Computed values

| crystal | theory | remark | result |
|---|---|---|---|
| reaction Sc(MeCp)3(g) + SiH4(g) → ScSi(s) + 3 cyclo[C(CH2)CHCHCHCH](g) + 7/2 H2(g) | ωB97M-V with measured sublimation enthalpies and rev-vdW-DF2's formation energy of the solid | this method missed its lab check | reaction enthalpy at 298 K 5.35 eV |
| single Ni adatom on monolayer h-BN under 3% of biaxial tension | rev-vdW-DF2 | the same calculation in r2SCAN+rVV10 missed its lab check on barriers | hopping diffusion barrier in the easiest direction 0.378 eV |